ordered ZrSi₀.₅Ge₀.₅O₄ (I-4m2, no. 119), +2% biaxial strain in the (110) plane by r²SCANh → calculated lowest direct bandgap 6.265 eV
ScCd₃AlO₆ (R3m, no. 160) by DFT-r2SCAN → calculated lowest direct bandgap 1.193 eV
TeI₃ (Cm, no. 8) by HISS+SOC → calculated lowest direct bandgap 1.733 eV
CsLaS₂ (R3m, no. 160) by rSCAN → calculated lowest direct bandgap 3.166 eV